crystal  symmetry  case  functional  result
ordered Hf0.5Ti0.5Cr2  Pmma, No. 51  2 + 2 superlattice  r2SCAN  density 8.623 g/cm³; mean distance to the nearest neighbour 2.569 Å; lattice constant a 4.913 Å; lattice constant b 4.905 Å; lattice constant c 6.942 Å; mean distance from Ti to its 16 nearest neighbours 2.898 Å
Cd2Hg2Mg2S4SeTe  Cm, No. 8  1 + 1 superlattice  HSE06  density 5.209 g/cm³; mean distance to the nearest neighbour 2.522 Å; lattice constant a 7.339 Å; lattice constant b 12.67 Å; lattice constant c 7.331 Å; β of the conventional cell 109.3 °
BHfZr  P2/m, No. 10  1 + 1 superlattice  r2SCAN  density 9.373 g/cm³; mean distance to the nearest neighbour 2.476 Å; lattice constant a 5.517 Å; lattice constant b 3.180 Å; lattice constant c 11.47 Å; β of the conventional cell 99.02 °
Au2FrKTe2  P-3m1, No. 164  -  r2SCAN  density 7.272 g/cm³; mean distance to the nearest neighbour 3.099 Å; lattice constant a 4.738 Å; lattice constant c 10.70 Å; mean distance from Au to its 3 nearest neighbours 2.735 Å